Compound  Symmetry  Theory  Remark  Magnetic moment [μB/atom]
Pt2In3  P-3m1, #164  r2SCAN+rVV10  -  0.00
CuMn2CrO6  C2/m  r²SCAN  -  0.00
DyRuB2  Pnma, #62  PBEsol  4f moments left out  0.00
Ti7N8  R-3m, #166  r²SCAN  -  0.00
Mg2AlSbO6  R3, #146  r²SCAN  -  0.00
IrTa7Nb7ReO40  P1, #1  r2SCANh  -  0.00
Mg3Zn5Mo8O31(O2)  Pm, #6  r²SCAN  -  0.00
CdCl2  R-3m, #166  r2SCAN+rVV10  -  0.00